Q: What does r2SCAN give for SrLa3Zn2 in P4/mmm?
A: The electronic DOS in a window of about ±0.2 eV centered on the Fermi energy is 1.219 states/eV per atom, the isotropically averaged Drude plasma energy is 2.937 eV, the ab-plane unscreened plasma frequency is 3.265 eV, the ρ0λ averaged over transport directions is 16.39 10⁻¹⁶ Ω m², the ρ0λ within the basal plane is 13.94 10⁻¹⁶ Ω m² and the ρλ along the c-axis is 25.30 10⁻¹⁶ Ω m².

Q: What does PBEsol give for InGaAsSb in R3m?
A: The electronic DOS in a window of about ±0.2 eV centered on the Fermi energy is 0.111 states/eV per atom.